DFT-PBEsol gives Al2CaC2 (P-3m1, #164) a compression modulus of 130 GPa. vdW-DF-cx gives Cu2Zn4Ni (I4/mmm, #139) a theoretical bandgap energy of 0.00 eV. MS0 gives Zn2Zr3La2 (R3m, #160) a density of states within about 0.2 eV of the Fermi energy of 0.755 states/eV per atom. TM gives NaBrF2 (P63/mmc) a cell volume per atom of 17.8 Å³ per atom.